DFT results

At the r2SCAN level, Ca4BeSi2N6 (space group Fddd) shows a heat of formation of -1.2 eV atom⁻¹.
At the r2SCAN level, MgPt5P (space group P4/mmm) shows a minimum over directions of the r2SCAN phonon-limited resistivity ρ at 300 K of 14.67 μΩ·cm.
According to r2SCAN, Li3Al3SiCl16 (space group P-43n) has a hydrostatic piezoelectric charge coefficient of 0.0 pC/N, a largest shear component of the piezoelectric tensor dij of 8.1 pC/N and a maximum thickness-shear mode (TSM) coupling k² of 1.0 %.
At the PBEsol level, NaLiCu2O4 (space group P-1) shows a static k value of 15.
According to isotropic Eliashberg theory in PBEsol, HfTiMo (space group Imma) has a superconducting transition temperature from isotropic Eliashberg theory of 4.4 K.
According to r2SCAN, CaZn(SeCN)4 (space group I-4) has a heat of formation of -0.1 eV atom⁻¹.
At the r2SCAN's bands with HSE06's correction to the gap (with spin-orbit coupling) level, chalcopyrite zinc silicon nitride (temperature: 300, carriers: electrons, doping: 19) shows a calculated SOC-corrected band gap of 4.59 eV.
According to r2SCAN, LaCoBN (space group P4/nmm) has a cell volume per atom of 13 A^3/atom.
At the r2SCAN+rVV10 level, Ba2MgTeO6 (space group Fm-3m) shows a heat of formation of -2.6 eV atom⁻¹.
According to r2SCAN, averaged at 300 K, Ag2BaGeSe4 (space group I222) has a ⟨mh*⟩ of 0.398 m0.
According to r2SCAN, beta-Zr2N2S has a heat of formation of -2.0 eV atom⁻¹.
At the r2SCAN's bands with HSE06's correction to the gap (with spin-orbit coupling) level, sodium hydrogen selenide (NaHSe) (space group R3m) (temperature: 300, carriers: holes, doping: 19) shows a calculated SOC-corrected band gap of 3.48 eV.
At the r2SCAN level, SnTaSe2 (space group P-6m2) shows a net magnetization of 0.0 μB per atom.
According to r2SCAN, MgZrS2 (space group P63/mmc) has a net magnetization of 0.0 μB per atom.
According to PBEsol, B2 nickel monoaluminide (space group Pm-3m) has an intrinsic resistivity at 300 K of 6 μΩ·cm. As measured, it has a resistivity of 9.8 μΩ cm (CsCl structure, 298 K).
According to r2SCAN, Ta3Ge (space group I-4) has a transport spin polarization (negative if minority spins dominate) of 0.0 %, a lowest plasma frequency ωp along any direction of 1.41 eV, an intraband plasma frequency maximised over crystal directions of 1.77 eV, a ρλ product of 34.4 10⁻¹⁶ Ω m², a resistivity times electron mean free path along the axis where the product is smallest of 31.5 10⁻¹⁶ Ω m² and a resistivity times electron mean free path along the axis where the product is largest of 42.1 10⁻¹⁶ Ω m².